Simulation summary

According to HSE, chalcopyrite AgInTe2 (-2.4% (100) biaxial strain, out-of-plane dimension fixed) has a mean nearest-neighbour distance of 2.763 Å, a minimum first-shell coordination distance d_min of In of 2.775 Å and a distance from indium to the furthest atom in its first coordination sphere of 2.776 Å. At the r²SCAN level, trigonal SnGe3C2 [P3m1, no. 156] (+1.6% (0001) biaxial strain, out-of-plane dimension fixed) shows a mean nearest-neighbour distance of 2.066 Å, a minimum first-shell coordination distance d_min of Sn of 2.243 Å and a distance from tin to the furthest atom in its first coordination sphere of 2.243 Å. At the GGA-PBEsol level, CoGa2Se4 [I-42m] (on the lattice of MnGa2Se4) shows a mean nearest-neighbour distance of 2.388 Å and an average distance from the Co site to its 4 nearest neighbors of 2.364 Å. According to r²SCAN, Cs3KPt2H4 [P-4m2] (on the lattice of KRb3Pt2H4) has a mean nearest-neighbour distance of 2.141 Å and an average distance from the Cs site to its 4 nearest neighbors of 2.882 Å.